{"compound": "a shorted capacitor of polar (Pca21) Hf0.5Zr0.5O2 (111) between Ir(111) electrodes", "system": "6 cation planes thick, ordered alloy, fcc Ir strained to fit the film, abrupt single-domain model, polarization counted from cubic fluorite, with 1/2 O added for each outermost cation at its top interface, at the top electrode", "method": "PBEsol with a finer k-mesh on r²SCAN+rVV10 geometries", "remark": "the same calculation in r2SCAN+rVV10 missed its lab check; includes any change in the interface's bonding", "switching-induced shift of the electron injection barrier (P away from minus toward the electrode) [eV]": 0.24}
{"compound": "a shorted capacitor of polar (Pca21) Hf0.5Zr0.5O2 (001) between W(110) electrodes", "system": "8 cation planes thick, ordered alloy, bcc W strained to fit the film, abrupt single-domain model, polarization counted from cubic fluorite, with 1/2 N added for each outermost cation at its top interface, at the bottom electrode", "method": "PBEsol on r²SCAN+rVV10 geometries", "remark": "the same calculation in r2SCAN+rVV10 missed its lab check; includes any change in the interface's bonding", "switching-induced shift of the electron injection barrier (P away from minus toward the electrode) [eV]": -0.46}
{"compound": "a shorted capacitor of wurtzite Ga0.67Sc0.33N (0001) between Hf-ended HfN(111) electrodes", "system": "8 cation planes thick, ordered alloy with zigzag chains of the rarer cation, rock-salt HfN strained to fit the film, single domain", "method": "PBEsol with a finer k-mesh on r²SCAN+rVV10 geometries", "remark": "the same calculation in r2SCAN+rVV10 missed its lab check; an interface reacted; sensitive to the k-mesh; includes any change in the interface's bonding", "switching-induced shift of the electron injection barrier (P away from minus toward the electrode) [eV]": 0.34}
{"compound": "(001)-oriented polar orthorhombic Hf0.5Zr0.5O2 (space group Pca2_1) between short-circuited tantalum-terminated TaN(111) electrodes", "system": "8 cation planes thick, ordered alloy, rock-salt TaN strained to fit the film, abrupt single-domain model, polarization counted from cubic fluorite, with 1 O added for each outermost cation at its top interface, at the bottom electrode", "method": "LDA on r²SCAN+rVV10 geometries", "remark": "the same calculation in r2SCAN+rVV10 missed its lab check; an electrode reconstructed; includes any change in the interface's bonding", "switching-induced shift of the electron injection barrier (P away from minus toward the electrode) [eV]": -0.72}
{"compound": "short-circuited ZrN(110)/Hf0.5Zr0.5O2(001)/ZrN(110) capacitor with a ferroelectric Pca2_1 film", "system": "ordered alloy, 8 cation layers thick, ZrN (NaCl structure) strained to the film's in-plane lattice, single-domain state, abrupt interfaces, polarization zero at cubic fluorite", "method": "r²SCAN+rVV10", "remark": "this method missed its lab check; the electrode is strained by up to 6.4%; an electrode reconstructed; includes any change in the interface's bonding", "switching-induced shift of the electron injection barrier (P away from minus toward the electrode) [eV]": 0.26, "effective screening length λ_eff [Å]": 0.022}